Calculated properties

SCAN run on θ-tantalum nitride, -4.5% (0001) biaxial strain, out-of-plane dimension fixed finished: electronic density of states near the Fermi level (within about 0.2 eV) = 0.027 states/eV per atom, strain energy = 136.6 meV per atom, mean in-plane stress σ_∥ (positive = tensile) = -50.18 GPa
BLYP run on BaTaO3 (Pm-3m) finished: electronic density of states near the Fermi level (within about 0.2 eV) = 0.261 states/eV per atom, Voigt–Reuss–Hill shear modulus = 87.34 GPa, E_VRH = 222.9 GPa, elastic constant C11 = 311.5 GPa, elastic constant C12 = 93.22 GPa, elastic constant C44 = 75.21 GPa
DFT (PBE) run on RhCu2Al6 (C2/m), at 5 GPa (remark: doubtful) finished: electronic density of states near the Fermi level (within about 0.2 eV) = 0.277 states/eV per atom
PBE+D3(BJ) run on SnGe (P63mc, hexagonal) (remark: doubtful) finished: electronic density of states near the Fermi level (within about 0.2 eV) = 0.028 states/eV per atom
DFT (PBE) run on Ta2AsP (Imm2, orthorhombic) finished: electronic density of states near the Fermi level (within about 0.2 eV) = 0.133 states/eV per atom
DFT (r2SCAN) run on SrZnTaO4 (I4mm), on the lattice of SrZnRuO4 finished: electronic density of states near the Fermi level (within about 0.2 eV) = 0.297 states/eV per atom
LAK run on Ta3TiC4 (Pmmm, orthorhombic), ε_[010] = +3%, uniaxial (remark: doubtful: the k-mesh, or the interpolation on it, may be too coarse) finished: electronic density of states near the Fermi level (within about 0.2 eV) = 0.311 states/eV per atom
DFT (LDA) run on SbAlNAs (P3m1, trigonal) (remark: doubtful) finished: electronic density of states near the Fermi level (within about 0.2 eV) = 0.120 states/eV per atom